DFT results

When β-sodium gallate is calculated with GW (G0W0@PBE), the computed band gap is 5.0 eV.
We ran OFR2 on silver tricyanomethanide (Ima2, no. 46) and found that its computed widest gap near the Fermi level is 3.399 eV and its computed gap between filled and empty levels is 3.399 eV.
We ran DFT-PBEsol on MgRh3B (Pm-3m) and found that its density of states within about 0.4 eV of the Fermi level is 0.807 states/eV per atom, its shear modulus (Hill average) is 108.3 GPa, its Young's modulus (Hill average) is 274.8 GPa, its elastic constant C11 is 421.7 GPa, its elastic constant C12 is 86.75 GPa and its elastic constant C44 is 80.27 GPa.
When the (11-20) surface of ZrNb2WN4 (P3m1) (4.5 Å film) is calculated with DFT (r2SCAN), the mean distance to the nearest neighbour is 2.020 Å, the distance between the film's outermost nuclei is 3.029 Å and the shortest distance between two atoms is 1.971 Å.
When the (11-20) surface of V4ZnGeC2 (P-6m2) (4.4 Å film) is calculated with r2SCAN+rVV10, the work function is 4.1 eV.
When Si_Pd^{0} in Ti2PdSi2 (P4/mbm, no. 127) (30-atom simulation cell, with respect to the elemental phases) is calculated with DFT (LDA) (remark: doubtful: it includes the strain energy of another functional's geometry), the formation energy is 1.7 eV.
When K2YScTe8 (P422, no. 89) is calculated with hybrid DFT (HSE06), the bulk modulus is 30 GPa.
We ran DFT-PBEsol on Ba2Ca2SbBiS (I4mm) and found that its formation energy is -1.4 eV/atom.
We ran DFT-PBEsol on a MnFe3Co(110) slab (Imm2, no. 44) (7.9 Å thick film) (remark: doubtful) and found that its work function is 5.2 eV.
We ran DFT (r2SCAN) on Pd2Ga2Cd (P-3m1, no. 164) and found that its lattice constant a is 4.467 Å, its lattice constant c is 5.089 Å, its density is 8.775 g/cm³, its mean distance to the nearest neighbour is 2.527 Å and its mean distance from Cd to its 6 nearest neighbours is 2.723 Å.
When a nanosheet of Pt3PdS8 (R-3m, no. 166) (1L) is calculated with HSE06+D3, the computed band gap is 2.0 eV.
We ran SOGGA11 on InGa3P2As2 (R3m) and found that its computed gap between filled and empty levels is 0.156 eV.
We ran DFT-PBEsol on a FeCr2Se4(010) slab (C2/m, no. 12) (9.0 Å thick film) and found that its surface energy is 0.8 J/m2.
When Hf_Y in Y2Sc6O (Fm-3m, no. 225) (1/8 substitution) is calculated with DFT-PBEsol, the density of states within about 0.4 eV of the Fermi level is 1.385 states/eV per atom.
When Cd substituting for In (site 4 of 4) in In4Ga2N3As3 (P3m1) (1 in 16) is calculated with PET-OMat-S (machine-learned potential), the substitution energy is 0.2 eV.
When Bi5SbS4Te5 (Cm) is calculated with r2SCAN+D3(BJ), the formation energy is -0.3 eV/atom.